(001)-cut slab of alpha-PbO₂-type TiO₂ (Pbcn) with 2 cationic layers and vacuum on both sides, indices defined for lattice constants 4.5, 5.5, 4.9 Å, nothing adsorbed by r²SCAN+rVV10 (remark: not checked against measurements; the film left that phase as it relaxed, and what it became depends on the search; these methods wrongly put other TiO2 phases below rutile) -> total energy minus that of the bulk rutile (P42/mnm) phase 881.9 meV per cation